product-side complex on the gas-phase ligand-exchange pathway from MoO$_{2}$(CH$_{3}$)Cl + Al(CH$_{3}$)$_{3}$ to MoO$_{2}$(CH$_{3}$)$_{2}$ + Al(CH$_{3}$)$_{2}$Cl, singlet spin state; ωB97X-D3(BJ); Al-Cl distance (bond that the reaction forms) 2.29 Å; Al-Cl Mayer bond order (bond that the reaction forms) 0.59